Computed values

hexagonal-diamond Ge (P6₃/mmc, hexagonal), (112̄0) face, film thickness: 6.0 Å, termination: H by PET-OMAD-S (machine-learned potential) → surface energy γ relative to the bulk crystal and gas-phase H₂ 0.324 J/m²